{"formula": "a free-standing (100) film of 8 cation layers cut from anatase (I41/amd) TiO2", "case": "2×1 cell, with 3 × (O added as a peroxide) on each face per 72 Å² cell", "xc": "r2SCAN on r2SCAN+rVV10 geometries", "remark": "not checked against measurements; these methods wrongly put other TiO2 phases below rutile", "formation energy from bulk rutile (P42/mnm) and free O2 molecules at 0 K [meV per cation]": 321.0, "bulk energy of the corresponding polymorph with respect to rutile (P42/mnm) [meV per cation]": -42.5}